Computed values

A 2D sheet of Mo₃S₄Se₂ was studied in PBE0@PBE, where its calculated bandgap energy equals 2.89 eV.